crystal  symmetry  system  functional  remark  result  experiment
WC-type NbN  P-6m2  (11-20) surface, 10.3 Å film  revPBE  -  density of states within about 0.2 eV of the Fermi level 0.468 states/eV per atom  -
CaH₆OsSr  F4̄3m  (110) face, 7.8-Å-thick slab  r2SCAN  -  calculated smallest direct gap 2.094 eV  -
YRu2Si2  I4/mmm  (100) surface, 6.2 Å film  r2SCAN  -  density of states within about 0.2 eV of the Fermi level 0.618 states/eV per atom  -
CrN₂Ta  P6̄  -  r2SCAN  doubtful: it includes the strain energy of another functional's geometry  formation energy -0.83 eV/atom  -
germanium diselenide (GeSe₂)  -  ultrathin sheet  PBEsol  -  work function 5.67 eV  -
Al2AsN  Cm  (010) surface, 8.9 Å film  LDA  -  electron affinity 4.05 eV  -
clausthalite (lead selenide)  -  (001) face, 9.2-Å-thick slab  WC  doubtful: it includes the strain energy of another functional's geometry  surface energy 0.29 J/m2  -
Cl₄MgZn  C2/m  -  PBE+D3(BJ)  -  formation energy -1.62 eV/atom  -
AgFSeSr  P4/nmm  (100) face, 10.5-Å-thick slab  PBE  -  surface energy 0.60 J/m2  -
magnesium metagermanate (MgGeO₃)  C2/m  neutral vacant oxygen site (site 3 of 3), 30-atom supercell, referenced to the pure elements  PBE+D3  doubtful: it includes the strain energy of another functional's geometry  formation energy 3.42 eV  -
Cd₄SSe₂Te  Pm  -  HSE06  doubtful: it includes the strain energy of another functional's geometry  energy of mixing from Cd4Se3Te and Cd4S3Te in the Pmm2 structure 3.182 meV/atom  -
Cu2InGaO4  P-3m1  -  PBE  -  elastic constant C13 95.54 GPa; elastic constant C33 368.8 GPa; elastic constant C44 23.65 GPa  -
AlGaSb₂  P3m1  -  HSE06@PBE  -  calculated widest gap near the Fermi level 0.920 eV; calculated gap between filled and empty levels 0.920 eV  -
rock-salt ScN  Fm-3m  (001) surface, 9.0 Å film  PBEsol  -  mean distance to the nearest neighbour 2.171 Å; distance between the film's outermost nuclei 6.596 Å; shortest distance between two atoms 2.160 Å  -
alpha-magnesium hydride  -  (001) face, 9.0-Å-thick slab  r2SCAN  -  ionization potential 5.74 eV  -
orthorhombic bismuth(III) selenide  -  (001) face, 22.9-Å-thick slab  PBE+D4  doubtful: it includes the strain energy of another functional's geometry  surface energy 0.42 J/m2  -
NaLaO2  I41/amd  (110) surface, 10.2 Å film  PBE+D3  -  electron affinity 1.62 eV  -
AgCu₂Ni  P4mm  (110) face, 3.8-Å-thick slab  PBEsol  -  density of states within about 0.2 eV of the Fermi level 1.074 states/eV per atom  -
Au₃Cr  Pm3̄m  (111) face, 4.7-Å-thick slab  PBEsol  -  calculated band gap 0.00 eV  -
TaZr  Cmmm  -  r²SCAN+D3(BJ)-ATM+SOC  -  density of states at the Fermi level 1.595 states/eV per atom; mean Fermi velocity 4.157 10⁵ m/s  -
InN₄Sc₂Y  R3m  neutral vacant scandium site (site 1 of 2), 32-atom supercell, referenced to the pure elements  BLYP  doubtful: it includes the strain energy of another functional's geometry  formation energy 9.06 eV  -
graphite (carbon)  P6₃/mmc  biaxially strained by +3% in the (0001) plane  rVV10  -  lattice constant a 2.544 Å; lattice constant c 6.743 Å  unstrained C (2H graphite, P63/mmc): a = 2.47, c = 6.724 Å (X-ray powder diffraction)
Al₄GaP₂Sb₃  R3m  (112̄0) face, 4.2-Å-thick slab  PBEsol  -  surface energy 0.52 J/m2  -
GeSi2C2Sn  P3m1  -  RPBE  -  density of states within about 0.4 eV of the Fermi level 0.117 states/eV per atom  -